Computed values

orthorhombic Si₃₄B₂C₃₅O [Pmm2, orthorhombic] by r2SCAN → volume 10.2 Å3/atom
orthorhombic Mg₂InAsTe₂ [Cmc2₁, orthorhombic] by r2SCAN+rVV10 → volume 31.6 Å3/atom
Ti2PbO [Cmcm] by r2SCAN → formation energy from the elements -1.29 eV per atom
LuTa3ReOs3 [R-3m], (01-12) surface by r2SCAN → WF 4.13 eV